{"compound": "AlGa3InAs5", "space_group": "#8", "method": "PBE", "cell parameter a [Å]": 21.46, "lattice parameter b [Å]": 4.131, "lattice parameter c [Å]": 5.839, "ρ [g/cm^3]": 4.838, "mean NN distance [Å]": 2.506, "β (conventional cell) [deg]": 105.8}
{"compound": "AlIn6", "space_group": "#12", "method": "PBE", "cell parameter a [Å]": 11.65, "lattice parameter b [Å]": 3.332, "lattice parameter c [Å]": 9.408, "ρ [g/cm^3]": 6.509, "mean NN distance [Å]": 3.162, "β (conventional cell) [deg]": 91.17}